* bare Ir(111) slab, surface Ir atom (bonded to 9 Ir, and to N of the adsorbate; 0.1 Å above the adsorbate-free surface's top heavy atom) beside intact adsorbed HNEtMe, coverage 0.98 per nm²: PBEsol ΔSCF on r2SCAN+rVV10 geometries (remark: its lab check passed, but had no case like this) Ir 4f7/2 core-level binding energy relative to E_F (calibrated against one experimental peak) 60.67 eV, ΔE_B(Ir 4f7/2) relative to the substrate line -0.14 eV